Simulation summary

We ran SevenNet-l3i5 (machine-learned potential) on Ta4FeP (space group P4/mcc) (+2.4% biaxial strain in the (001) plane) and found that its volume is 16.0 Å³ per atom.
We ran DFT (r2SCAN) on Al<sub>2</sub>TaC<sub>2</sub> (space group C2/c, No. 15) and found that its volume is 11.7 Å³ per atom.
When HfAu<sub>4</sub>Ag (space group C2/m, No. 12) is calculated with GAM, the calculated band gap is 0.00 eV.
We ran LAK on Sr<sub>3</sub>Al<sub>2</sub>O<sub>6</sub> (space group I4/mmm, No. 139) (ε<sub>biax</sub> = +2.4% in the (100) plane, all other strains zero) and found that its hole mass (harmonic mean over directions) is 1.135 m_e.
When Sn<sub>2</sub>Si<sub>3</sub> (space group Imma, No. 74) is calculated with GFN1-xTB (tight binding), the volume is 25.8 Å³ per atom.
When TiTaCr<sub>2</sub>N<sub>4</sub> (space group Pmm2, No. 25) (under 4.5 GPa pressure) is calculated with DFT (r2SCAN) (remark: doubtful), the lattice constant a is 3.009 Å, the lattice constant b is 4.249 Å, the lattice constant c is 5.915 Å, the density is 8.538 g/cm³, the mean distance to the nearest neighbour is 2.081 Å and the mean distance from the Ta site to its 6 nearest neighbours is 2.140 Å.
When MnAu<sub>6</sub>Ag<sub>2</sub> (space group C2/m, No. 12) ((100) biaxial strain, ε = +1.2%) is calculated with DFT (r2SCAN), the volume is 17.4 Å³ per atom.
When In4NPAs2 (space group P-4m2) is calculated with DFT (PBEsol), the volume is 23.8 Å³ per atom.